Computed values

Within DFT (r2SCAN), Mn$_{2}$GeTe$_{2}$F$_{2}$ [P$\bar{4}$m2, no. 115] is found to have a m*$_{DOS}$ (electrons) of 2.2 m_0, an effective density of states in the conduction band at 300 K of 7.9e+19 per cm³, an energy separation to the next conduction band of the same spin of 0.00 eV, an effective mass of a hole (m*$_{h}$) of 0.43 m_0, a density of states effective mass of holes of 1.1 m_0 and a N$_{v}$ at 300 K of 2.8e+19 per cm³.
SrAuScTe3 [P21/m] was studied in r2SCAN+rVV10, where its m*$_{DOS}$ (electrons) equals 0.56 m_0, its effective density of states in the conduction band at 300 K equals 1e+19 per cm³, its energy separation between the two lowest conduction bands equals 0.24 eV, its effective mass of a hole (m*$_{h}$) equals 0.31 m_0, its density of states effective mass of holes equals 0.48 m_0 and its N$_{v}$ at 300 K equals 8.2e+18 per cm³.
KP$_{4}$N$_{7}$ [Pnma, no. 62] was studied in DFT (r2SCAN), where its m*$_{DOS}$ (electrons) equals 1.4 m_0, its effective density of states in the conduction band at 300 K equals 4.4e+19 per cm³, its energy separation between the two lowest conduction bands equals 0.16 eV, its effective mass of a hole (m*$_{h}$) equals 2.3 m_0, its density of states effective mass of holes equals 5.7 m_0 and its N$_{v}$ at 300 K equals 3.4e+20 per cm³.
Within r2SCAN+rVV10, BaSbTe$_{2}$F [P4/nmm, no. 129] is found to have a m*$_{DOS}$ (electrons) of 2.0 m_0, an effective density of states in the conduction band at 300 K of 7.1e+19 per cm³, an energy separation between the two lowest conduction bands of 0.00 eV, an effective mass of a hole (m*$_{h}$) of 0.086 m_0, a density of states effective mass of holes of 0.58 m_0 and a N$_{v}$ at 300 K of 1.1e+19 per cm³.